Simulation summary

Formula  Space group  Method  Result
EuMgF$_{4}$  Cmcm, No. 63  DFT (r2SCAN)  μ_0M_s 1.01 T
Ni$_{5}$Rh$_{3}$  I$\bar{4}$m2, No. 119  DFT (r2SCAN)  μ_0M_s 0.91 T; Fermi-level spin polarization -55 %
La$_{5}$Ni$_{2}$In  I4/mcm, No. 140  DFT (r2SCAN)  μ_0M_s 0.027 T; Fermi-level spin polarization -12 %
Ni$_{12}$IrCu$_{3}$  P4/mmm, No. 123  DFT (r2SCAN)  μ_0M_s 0.57 T; Fermi-level spin polarization -68 %